Computed values

Calculations on the product complex of the gas-phase ligand exchange AlF3 + AlH3 → AlHF2 + AlH2F (singlet) with ωB97X-D3(BJ) yield an Al-F internuclear distance for the bond broken in going from reactants to products of 1.81 Å, a Mayer bond order for the aluminum–fluorine bond that undergoes cleavage in the reaction of 0.61, an Al-H internuclear distance for the bond broken in going from reactants to products of 3.84 Å, a Mayer bond order for the aluminum–hydrogen bond that undergoes cleavage in the reaction of 0.00, an Al–H distance (bond formed in the reaction) of 1.56 Å and an Al-H MBO (bond formed on reaction) of 0.97. With ωB97X-D3(BJ), we obtain for a reaction intermediate of IrF₆ + Al(CH₃)₃ → Ir(CH₃)F₅ + Al(CH₃)₂F (ligand exchange, gas phase) (quartet, whose only reacting bonds are the old Ir-F and the new Al-F) an Al–F distance (bond formed in the reaction) of 1.87 Å and an Al-F MBO (bond formed on reaction) of 0.54. Calculations on gaseous AlF3(CO)⁻ (doublet, anion of: carbonyltrifluoroaluminium) with ωB97X-D3(BJ) yield a r(Al-F) (center to ligand) of 1.692 Å, an Al–C distance of 2.037 Å, a smallest angle between Al–C and Al–F bonds at the same Al atom of 105 °, a maximum bond angle θ(C-Al-F) of 114 °, a smallest F–Al–F valence angle of 110 ° and a maximum bond angle θ(F-Al-F) of 112 °. With ωB97X-D3(BJ), we obtain for a reaction intermediate of AlF₃ + AlCl₃ → AlClF₂ + AlCl₂F (ligand exchange, gas phase) (singlet, with both the reactant and the product bonds) an Al-F internuclear distance for the bond broken in going from reactants to products of 1.79 Å, a Mayer bond order for the aluminum–fluorine bond that undergoes cleavage in the reaction of 0.62, an Al-Cl internuclear distance for the bond broken in going from reactants to products of 2.27 Å, a Mayer bond order for the aluminum–chlorine bond that undergoes cleavage in the reaction of 0.69, an Al–Cl distance (bond formed in the reaction) of 2.24 Å and an Al-Cl MBO (bond formed on reaction) of 0.71. Calculations on the product adduct in the gas-phase ligand-exchange reaction of HfF₄ with Al(CH₃)₃ to give Hf(CH₃)F₃ and Al(CH₃)₂F (multiplicity = 1) with ωB97X-D3(BJ) yield an Al–F distance (bond formed in the reaction) of 1.83 Å and an Al-F MBO (bond formed on reaction) of 0.56. With ωB97X-D3(BJ), we obtain for the vapor-phase ligand metathesis of AlF₃ with BH₃ giving AlHF₂ and BH₂F a length of the first reactant's aluminum–fluorine bond undergoing reaction of 1.64 Å, a Mayer bond order (MBO) of the reactive Al–F bond in the first reactant of 1.15, a Hirshfeld partial charge on the Al atom of the first reactant of 0.86 e, a reacting B-H bond distance in reactant 2 of 1.20 Å, a Mayer bond order of the reacting B-H bond in the second reactant of 0.98 and a Hirshfeld charge at the B center of the second reactant of 0.18 e. With ωB97X-D3(BJ), we obtain for the reactant adduct in the vapor-phase ligand-exchange step PtF₆ + Al(CH₃)₃ → Pt(CH₃)F₅ + Al(CH₃)₂F (triplet multiplicity) an Al–F distance (bond formed in the reaction) of 1.74 Å and an Al-F MBO (bond formed on reaction) of 0.82. With ωB97X-D3(BJ), we obtain for the vapor-phase ligand metathesis of AlF₃ with Al(C₂H₅)₃ giving Al(C₂H₅)F₂ and Al(C₂H₅)₂F a length of the first reactant's aluminum–fluorine bond undergoing reaction of 1.64 Å, a Mayer bond order (MBO) of the reactive Al–F bond in the first reactant of 1.15, a Hirshfeld partial charge on the Al atom of the first reactant of 0.86 e, a reacting Al-C bond distance in reactant 2 of 1.96 Å, a Mayer bond order of the reacting Al-C bond in the second reactant of 1.03 and a Hirshfeld charge at the Al center of the second reactant of 0.57 e. Calculations on the reactant adduct in the vapor-phase ligand-exchange step MoF₆ + Al(CH₃)₂Cl → MoClF₅ + Al(CH₃)₂F (multiplicity = 1) with ωB97X-D3(BJ) yield an Al–F distance (bond formed in the reaction) of 2.13 Å and an Al-F MBO (bond formed on reaction) of 0.18. Calculations on the gas-phase reaction Al(CH3CH(CH3)O)(CH3)2 + SiF(OSiH3)3 → Al(CH3)2F + Si(OSiH3)3(OCH(CH3)2) (second reactant: a molecular model of a fluoride; surface modeled: silica) with ωB97X-D3(BJ) yield a d(Al–F) of the new bond in the first product of 1.67 Å, an Al-F Mayer BO (bond formed, product 1) of 1.06, a Hirshfeld charge q(Al) in the first product of 0.65 e, a length of the newly formed Si–O bond in the second product of 1.62 Å, a Mayer bond index for the Si-O bond formed in the second product of 1.22 and a Hirshfeld charge of the reaction-site Si atom in the second product of 0.60 e. Calculations on a reaction intermediate of MoOF₄ + AlI₃ → MoOF₃I + AlFI₂ (ligand exchange, gas phase) (singlet, not on the pathway, new bonds present alongside those to be cleaved) with ωB97X-D3(BJ) yield an Al–F distance (bond formed in the reaction) of 1.82 Å and an Al-F MBO (bond formed on reaction) of 0.56. Calculations on the vapor-phase ligand metathesis of AlF₃ with SiH₂Cl₂ giving AlHF₂ and SiHCl₂F with ωB97X-D3(BJ) yield a length of the first reactant's aluminum–fluorine bond undergoing reaction of 1.64 Å, a Mayer bond order (MBO) of the reactive Al–F bond in the first reactant of 1.15, a Hirshfeld partial charge on the Al atom of the first reactant of 0.86 e, a reacting Si-H bond distance in reactant 2 of 1.47 Å, a Mayer bond order of the reacting Si-H bond in the second reactant of 0.94 and a Hirshfeld charge at the Si center of the second reactant of 0.35 e. Calculations on the transition state of the gas-phase protolysis AlF3 + HI → AlF2I + HF (singlet path) with ωB97X-D3(BJ) yield a length of the Al-F bond being cleaved of 1.76 Å, a Mayer bond order of the breaking Al–F bond of 0.75, a length of the H-I bond being cleaved of 1.81 Å, a Mayer bond order of the breaking H–I bond of 0.61, a forming Al–I bond length of 2.64 Å and a Mayer bond order between the bond-forming Al and I atoms of 0.67. Calculations on the transition state for gas-phase ligand exchange between SiF₄ and AlH(CH₃)₂ to give SiHF₃ and Al(CH₃)₂F (singlet pathway, elementary step 2 of 2) with ωB97X-D3(BJ) yield an Al–F distance (bond formed in the reaction) of 1.85 Å and an Al-F MBO (bond formed on reaction) of 0.53. Calculations on the entrance-channel complex of the protolysis AlF₃(g) + HN(CH₃)₂(g) → Al(N(CH₃)₂)F₂(g) + HF(g) (multiplicity = 1) with ωB97X-D3(BJ) yield an Al-F internuclear distance for the bond broken in going from reactants to products of 1.67 Å, a Mayer bond order for the aluminum–fluorine bond that undergoes cleavage in the reaction of 1.05, a H-N internuclear distance for the bond broken in going from reactants to products of 1.02 Å, a Mayer bond order for the hydrogen–nitrogen bond that undergoes cleavage in the reaction of 0.94, an Al–N distance (bond formed in the reaction) of 1.98 Å and an Al-N MBO (bond formed on reaction) of 0.60. Calculations on a reaction intermediate of TiF₄ + AlH₃ → TiHF₃ + AlH₂F (ligand exchange, gas phase) (singlet, with both the reactant and the product bonds) with ωB97X-D3(BJ) yield an Al–F distance (bond formed in the reaction) of 1.79 Å and an Al-F MBO (bond formed on reaction) of 0.63.